Simulation summary

Formula; Space group; Theory; E_f [eV/atom]
cubic PdLi3H4; Pm-3m; DFT (r2SCAN); -0.42
hexagonal CuNiSr2; P6_3/mmc; DFT (r2SCAN); -0.04
rhombohedral Pd3S8; R-3; DFT (r2SCAN); -0.23
rhombohedral TaCoLiSe4; R3m; DFT (PBEsol); -0.74
rhombohedral AlInLa2H12; R-3; DFT (r2SCAN); -0.31
hexagonal Tl2Na; P6/mmm; DFT (r2SCAN); -0.10
orthorhombic Sn3PbNiBa; Cmcm; DFT (r2SCAN); -0.35
cubic Pb2Pt; Pa-3; DFT (PBE); -0.12